Simulation summary

crystal, space group, case, method, remark, result
transition state of the gas-phase ligand exchange PtH2(MeCp)(CH3) + SiH4 → PtH3(MeCp) + SiH3CH3, -, singlet path, ωB97X-D3(BJ), -, imag. freq. (abs. value) 298 1/cm; additional inter-reactant Pt–Si bond distance 2.46 Å; Pt–Si Mayer BO (additional inter-reactant bond) 0.47; sum of Hirshfeld charges on the atoms of the first reactant 0.13 e
m-hafnium(IV) oxide, -, "(In(Hf) + Al(Hf)) complex, charge -1, spin 1/2, about C1 symmetry, nucleus: Hf with 7 O at 2.03 to 2.29 Å, 2.13 Å from the atom with the most spin", PBEsol on HSE06 geometries, this charge is never the stable one, atomic spin population (Voronoi partitioning) -0.010 electrons
adsorbate-free Mo(110), -, "C atom (bonded to H and C, and to 3 Mo of the surface; one of 2 alike) of intact adsorbed C2H2, coverage 0.89 per nm²", r²SCAN ΔSCF on r²SCAN+rVV10 geometries, -, "C 1s binding energy (referenced to the Fermi level, calibrated to one measured line) 283.54 eV"
magnesium monoxide, -, "(Sc(Mg) + Sc(Mg)) complex, in its lowest form at each charge", r²SCAN, the supercell may bias an open shell's anisotropy; not checked against measurements, "minimum dE_f/dε over defect orientations for biaxial tensile strain in the (001) plane, q = +1, EF at the VBM -156 meV/%; (dE_f/dε_∥)_max over orientations, (001) biaxial strain, tension positive, q = +1, EF = E_VBM -136 meV/%; minimum ∂E_form/∂ε over orientations, uniaxial tension along [110] with lateral relaxation, charge state +1, Fermi level at Ev -100 meV/%; max. dE_f/dε over orientations (uniaxial stress ∥ [110], tensile ε > 0, q = +1, EF = E_VBM) -49 meV/%"
"near-interfacial V_O in an amorphous ZrO2/Al2O3 bilayer, both layers amorphous", -, "2.0 Å into the amorphous ZrO2 from interface 1, at a site bonded to 3 Zr", HSE06, one site in one model; shallow levels aren't counted; the defect moves or rebonds away from this site; a lower structure may be missing, stable charge state q at EF = EV (amorphous ZrO2) 2 e; thermodynamically stable charge state for EF at the a-ZrO2 CBM -2 e
LiF(100) surface, -, "ligand transfer F* + SiCl3(CH3) → Cl* + SiFCl2(CH3), which hands Cl to a top Li atom (originally bonded to 5 F), 1.18 nm² cell", r²SCAN+rVV10, not checked against measurements; the product has a lower form, reaction energy ΔE = E(separated products) − E(separated reactants) 1.46 eV; desorption energy of the gaseous reaction product 0.94 eV
quartz-type germanium(IV) oxide, -, Au(i) defect, r²SCAN with HSE06 band edges, "a lower state may be missing; spin-orbit coupling matters here, and is left out; less sure for a partly filled d or f shell; the host's gap may be too narrow", (+1/-1) CTL above the VBM 4.39 eV; (+1/-1) CTL below the CBM 1.10 eV
gaseous SiH(NCO), -, name: hydrido(isocyanato)silicon, binary-encounter-Bethe (BEB) theory on G0W0 levels//ωB97X-D3(BJ), not checked against measurements, total ionisation cross section σ_ion for 70 eV electrons 8.40 Å²; total ionisation cross section σ_ion for 100 eV electrons 8.19 Å²; total ionisation cross section σ_ion for 200 eV electrons 6.56 Å²; total ionisation cross section σ_ion for 500 eV electrons 3.88 Å²; total ionisation cross section σ_ion for 1000 eV electrons 2.37 Å²
bare β-Si3N4(0001), -, "F atom (in F3Si; bonded to Si; one of 2 alike) of reacted SiF4 (split into F3Si (on N and Si) and F (on Si)), coverage 0.67 per nm²", PBEsol ΔSCF on r²SCAN+rVV10 geometries, "not checked against measurements; the surface is metastable, as it has a lower form; other products may be lower", F 1s core-electron binding energy shift (ΔCEBE) relative to F bound to Si in an isolated SiF4 molecule -1.41 eV
gaseous SeCl(NHtBu), -, name: (tert-butylamido)chloroselenium, binary-encounter-Bethe (BEB) theory on G0W0 levels//ωB97X-D3(BJ), not checked against measurements, total ionisation cross section σ_ion for 10 eV electrons 0.302 Å²; total ionisation cross section σ_ion for 12 eV electrons 1.12 Å²; total ionisation cross section σ_ion for 15 eV electrons 3.58 Å²; total ionisation cross section σ_ion for 20 eV electrons 8.61 Å²; total ionisation cross section σ_ion for 30 eV electrons 15.6 Å²; total ionisation cross section σ_ion for 50 eV electrons 21.0 Å²
monoclinic zirconium(IV) oxide, P21/c, "(Y(Zr) + Al(Zr)) complex, charge -1, spin 1/2, about C1 symmetry", r²SCAN on HSE06 geometries, this charge is never the stable one, total net spin on aluminum atoms -0.01 electrons; total net spin on oxygen atoms 1.02 electrons; total net spin on yttrium atoms 0.01 electrons; total net spin on zirconium atoms -0.02 electrons
β-gallium sesquioxide, -, "Na(Ga) defect, on the Ga site with 6 O neighbours at a mean 2.00 Å, net spin 1 μB at charge -1 and 0 μB at charge -2", r²SCAN + one-dimensional multiphonon theory with HSE06 coupling, "the host also self-traps holes; from an extrapolated curve; near or past the s-wave limit, so it only shows fast capture; such values missed their lab check badly, and real capture can be far faster", "hole trapping cross-section at 300 K, direct multiphonon mechanism, trap charge -2 before capture 9e-14 cm²"
"H-doped MgZnO2 (Pmc2₁), 6.25% H_O, 2.6×10²¹ cm⁻³", -, "ordered alloy, periodic array of neutral dopants, site beside 2 Mg and 2 Zn, at the undoped r2SCAN lattice, site symmetry m, no spin-orbit coupling", LAK on r²SCAN geometries, "the same calculation in HSE06 missed its lab check; another form is close in energy, and other methods may prefer it", theoretical band gap change of the undoped host at the same electron concentration in a jellium background -0.029 eV; optical bandgap increase of the undoped host with as many excess electrons in a homogeneous neutralizing background 1.556 eV; optical mass of the pristine host at the same free-electron density with compensating jellium 0.595 m₀; unscreened free-carrier plasma energy of the undoped crystal with as many electrons and a uniform neutralising background 2.48 eV
calcium difluoride, Fm-3m, "(H(i) + Na(Ca)) complex, in its lowest form at each charge", HSE06, the supercell may bias an open shell's anisotropy; not checked against measurements, "(+1/0) charge transition level above the VBM at -1.5% hydrostatic volume change 0.761 eV; (+1/0) charge transition level above the VBM at +1.5% hydrostatic volume change 0.807 eV; thermodynamic transition level +1/0 above the valence band edge for -2% biaxial strain on (001), in the most stable defect orientation 0.735 eV; thermodynamic transition level +1/0 above the valence band edge for +2% biaxial strain on (001), in the most stable defect orientation 0.807 eV; thermodynamic transition level (+1/0) relative to the valence band maximum, uniaxial stress along [110] giving -1% strain, energetically preferred orientation 0.769 eV; thermodynamic transition level (+1/0) relative to the valence band maximum, uniaxial stress along [110] giving +1% strain, energetically preferred orientation 0.787 eV"
the reaction TiCl2* → TiCl* + Cl* on Si/Ti-terminated Ti5Si3(0001), -, -, harmonic transition-state theory on optB88-vdW//rev-vdW-DF2, the same calculation in rev-vdW-DF2 missed its lab check on barriers; the program warned about an electronic state, "log10(kf/s⁻¹) at 200 °C 9.1; log10(kf/s⁻¹) at 300 °C 9.7; log10(kf/s⁻¹) at 400 °C 10.2; common logarithm of the rate constant of the back reaction in s⁻¹ per site, at 300 °C and unit coverages 6.1"
gallium(III) antimonide, -, "(V(Sb) + V(Ga)) complex, in its lowest form at each charge", r²SCAN, not checked against measurements, (0/-2) CTL above the VBM 0.19 eV; linear pressure coefficient of ε(0/-2) − E_VBM -113 meV/GPa; d[EC − ε(0/-2)]/dP 254 meV/GPa
SnF4(001) surface, -, "reaction Sn(CH3COO)* + F* + CH3COOH(g) → Sn(CH3COO)2* + HF(g) at a top Sn atom (originally bonded to 6 F), 1.65 nm² cell", r²SCAN+rVV10, not checked against measurements, reaction energy for uptake of the ligand 0.04 eV
"hydroxylated α-cristobalite SiO2(101) (single silanols, 4.9 OH/nm²)", -, "band of the Si-O stretch of OH bonded to Si (mixed with the motion of the slab's own bonds; bend of OH bonded to Si; the higher in wavenumber of 2 such; 6 modes per cell) at the reacting site after the step Hf-O-H* + ZrCl4 → Hf-O-ZrCl3* + HCl (earlier: HfCl4 binds at O-H and loses Cl as HCl, then H2O replaces the grafted group's Cl with OH, releasing HCl (three times)), 1.6 nm² cell", PBEsol, not checked against measurements; the product may have lower forms, IR intensity per cell with the field normal to the surface 98 km/mol
amorphous-phase Ta3N5, -, "reaction Ta-N + HBr → Ta-Br + H-N of one molecule with one Ta-N bond, at one 2.04 Å bond picked as typical, with the attacked Ta bonded to 5 N, and the leaving N to 4 Ta at angles of 97°, 98° and 140° to the bond", rev-vdW-DF2 on r²SCAN+rVV10 geometries, the same calculation in r2SCAN+rVV10 missed its lab check on reaction energies; a learned potential made the glass; other bonds change too; the search is unsure in glasses with a metal; the molecule splits at another bond first; the attacked bond doesn't fully break, overall reaction energy from the free gas molecule and guest-free glass to the product (negative if downhill) 2.43 eV
amorphous oxide of Ga and Zn in the atomic ratio 2:1, -, "Zn atom (with a share of the trapped electrons; neighbours O at 1.95, 1.96 and 2.04 Å; nearest metal Ga at 2.33 Å; 3.9 Å from the defect) at interstitial H (charge -1; as a hydroxyl; nearest metals Zn at 2.3 Å, Ga at 2.4 Å, Zn at 2.9 Å, Ga at 2.9 Å and Ga at 3.1 Å)", HSE06 on r²SCAN geometries, such values missed their lab check; a learned potential made the glass; metals trap two of the electrons; includes a lasting rearrangement of the glass, QCC C_Q for Zn-67 21.7 MHz; quadrupolar asymmetry 0.19
amorphous InGaZnO4 of low density (4.75 g/cm³), -, "O atom (bonded to 2 In and 1 Ga; 2.32 Å from the defect) at interstitial H (charge +1; as a hydroxyl; nearest metals Ga at 2.4 Å, Zn at 2.6 Å, In at 2.7 Å, Ga at 3.2 Å and Zn at 3.3 Å)", LAK on r²SCAN geometries, such values missed their lab check; a learned potential made the glass; includes a lasting rearrangement of the glass, ¹⁷O quadrupole coupling C_Q (eQV_zz/h) 3.64 MHz
O3 on Ru(10-15) precovered with 1.8 ethylbenzene molecules per nm², -, "1.69 nm² cell, PhEt: ethylbenzene", optB88-vdW//rev-vdW-DF2, "the same calculation in rev-vdW-DF2 missed its lab check on clean surfaces; includes a transfer of charge that depends on the cell, and is probably overstated; an adsorbed state may be short-lived; only a state on top of the layer, and a chemisorbed one may have been missed; it may split as it lands", adsorption energy ΔE_ads (exothermic negative) -1.24 eV
(0001)-oriented wurtzite AlN between shorted (111)-oriented platinum electrodes, -, "8 cation planes thick, fcc Pt strained to fit the film, single domain, with 1/3 O added for each outermost cation at its top interface, polarized toward the top interface", PBEsol on r²SCAN+rVV10 geometries, not checked against measurements; an electrode reconstructed; an interface reacted, electric field across the film thickness (negative when opposing the polarisation) -6.9 MV/cm
copper, Fm-3m, "Zn impurity on the (100) surface, unreconstructed, with the step along [011], on the vicinal (9 -1 1) surface with terraces 11.4 Å wide, one Zn per 7.6 Å of step, with Zn in place of a top-layer Cu atom at the step's foot", PBEsol, -, height relative to the unrelaxed step edge -1.61 Å; lateral position relative to the bulk-terminated step edge (lower-terrace side positive) 1.38 Å; shortest zinc-copper distance 2.48 Å
reaction Ni(CH2CHCH2)(Cp)* → Ni(Cp)* + CH2CHCH2* on Si-terminated NiSi2(111) precovered with 7.8 Cl per nm², -, 1.15 nm² cell, r²SCAN+rVV10//rev-vdW-DF2, "the same calculation in rev-vdW-DF2 missed its lab check on clean surfaces' barriers; the surface itself rearranges; the layer rearranges into a higher form than its reference, and a lower one may exist; it binds differently on the clean surface", "coverage-induced shift of the transition-state energy from its clean-surface value, both relative to the gas phase 2.33 eV"
gallium mononitride, P63mc, "Ti_Ga at an a-type edge threading dislocation, Burgers vector 1/3⟨11-20⟩, line along [0001], glide plane (1-100), core structure: 8 ring, one defect per 10.4 Å of line", dielectric-dependent r²SCAN hybrid on r²SCAN geometries, "the same calculation in r2SCAN missed its lab check in Si; the clean core has a lower form, which was corrected for; the core shifts or is rebuilt, so it depends on the defects' spacing", binding energy to the dislocation in charge state +1 (positive = attractive) 0.82 eV
adsorbate-free Co(0001), -, "surface Co atom (bonded to 9 Co, and to N of the adsorbate; 0.2 Å above the adsorbate-free surface's top heavy atom) beside intact adsorbed NF3, coverage 1.19 per nm²", r²SCAN ΔSCF on r²SCAN+rVV10 geometries, "its lab check passed, but had no case like this; its calibration, in a metal, may not carry over; at best metastable, as a reacted form is lower; about the mean of a spin-split line", "Co 2p3/2 binding energy (referenced to the Fermi level, calibrated to one measured line) 778.35 eV"
"initially unmodified, bare monoclinic WO3(001) in which 2.8 O per square nanometre have each given way to 2 Br", -, "reaction O(surface) + 2 HBr(g) → 2 Br(surface) + H2O(g), 1.08 nm² cell", rev-vdW-DF2//r²SCAN+rVV10, not checked against measurements, "coverage-averaged reaction energy, 0 → this coverage -0.64 eV; mean ΔE_rxn from 1.8 nm⁻² up to this coverage -0.70 eV"
splitting of surface-bound WO2Cl2 into adsorbed WOCl2 and one oxygen adatom on the silicon-terminated (112) face of tetragonal WSi2 precovered with 5.6 iodine atoms per square nanometer, -, 1.24 nm² cell, RPBE//rev-vdW-DF2, "the surface itself rearranges; the layer rearranges into a lower form than its reference; an adsorbed state may be short-lived; counts from the reactant's rearranged layer; the top may be too high, as its layer is in a higher form than the reactant's; may include a further rebuilding of the surface; the reactant is unbound in this method, so this means little", "intrinsic activation energy of the surface step, from the adsorbed reactant 0.71 eV"
"parallel (P) GaSe-type InS on SnSe2, stacked AbC BccB from bottom to top", -, "sites lettered from the bottom, anions in capitals, strained to a common lattice", HSE06 on r²SCAN+rVV10 geometries, not checked against measurements, theoretical energy band gap 1.48 eV
F-decorated O vacancy near the interface of amorphous HfO2 on amorphous In2O3, -, 6.5 Å into the amorphous In2O3 from interface 1, HSE06, one site in one model; a lower structure may be missing; not checked against measurements, "EB, positive when bound, relative to interstitial F 5.8 Å deep in amorphous In2O3, EF = E_VBM of amorphous In2O3 1.95 eV; fluorine binding energy with respect to interstitial F 5.8 Å into amorphous In2O3 (positive = bound), Fermi level in the middle of the amorphous In2O3 band gap 1.95 eV"
Ti(cyclo[CCHCHCHCHCH])(C6H6) adsorbed on Si/Ti-terminated C54-TiSi2(131) (axes a < b < c), -, -, optB88-vdW//rev-vdW-DF2, the same calculation in rev-vdW-DF2 missed its lab check, "E_f [reference phases: Ti(s), CH4(g), H2(g)] 9.67 eV"